{"compound": "orthorhombic BaSrSi2", "space_group": "Amm2", "method": "r2SCAN", "electron-phonon coupling parameter λep": 0.17, "proportion of the total e-ph coupling strength λ carried by the three lowest-lying branches [%]": 24, "superconducting Tc [K]": 0.00, "superconducting critical temperature Tc (anisotropic calculation) [K]": 0.00, "γ (with electron-phonon mass enhancement) [mJ/(K² mol of formula units)]": 2.9, "density of states at the Fermi level for both spins [per eV per atom]": 0.27}